Calculated properties

Cd2TeSe [P-4m2], (110) surface / r²SCAN+rVV10 / surface energy per unit area: 0.47 J/m2
Ag3BiSe3 [P-31m], (0001) surface / r²SCAN+rVV10 / ionization potential: 5.52 eV
palladium zinc antimonide (Pd8ZnSb2) [R-3c] / DFT-r2SCAN / formation enthalpy: -0.41 eV/atom
nickel indium vanadium oxide (NiIn12V3O28) [Imm2] / DFT-r2SCAN (remark: the magnetic order is undecided) / total magnetic moment per atom: 0.02 Bohr magnetons per atom